Calculated properties

Formula & Space group & Case & Method & Result \\
\hline
Ga4SnSb2Te & Fmm2 & - & MACE-MPA-0+D3(BJ) (machine-learned potential) & G_Hill 18.87 GPa; VRH Young's modulus 50.23 GPa; polycrystalline Poisson's ratio ν (Hill average) 0.331; longitudinal acoustic velocity (polycrystalline average) 3.682 km/s; aggregate shear-wave velocity VS 1.852 km/s; ΘD (elastic) 201.3 K \\
CrAg3Se4 & P-43m & Cd substituting for Ag, 16.7% Cd & PBEsol+DMFT & maximum PM-phase persistent d-shell moment 2.041 μB; highest instantaneous on-site magnetic moment of the d electrons 2.641 μB \\